Calculated properties

BiTlO$_{2}$ [Pm] was studied in HSE06 with spin-orbit coupling, where its linear spin-splitting coefficient at the conduction band minimum (HSE06) equals 1.90 eV Å, its overall proportion of CBM spin polarization along one axis from HSE06 equals 74 %, its HSE06+SOC band gap indirectness (E$_{dir}$ − E$_{g}$) equals 0.02 eV, its overall single-axis fraction of the VBM spin texture (HSE06) equals 70 %, its valley splitting at the valence band maximum (HSE06) equals 0.000 meV and its Rashba contribution to the spin texture at the conduction band edge (HSE06) equals 38 %.